Simulation summary

formula; space group; method; bulk modulus [GPa]
L12 PtAu3; -; PET-MAD-S 1.6 (machine-learned potential); 137
LuNiZnIn; F-43m; PBEsol; 103
In2GaAlAs4; Pmm2; LDA; 67
YLuB4C4; P4/m; PBEsol; 190
Sn3Ge4C3; Cm; MACE-MPA-0 (machine-learned potential); 99
AgAlTe2 (silver aluminum telluride); P3m1; PET-MAD-S 1.6 (machine-learned potential); 43
Al5P2As3; R3m; SevenNet-0 (machine-learned potential); 77
Cd2HgSTe2; Imm2; Stillinger-Weber (force field); 48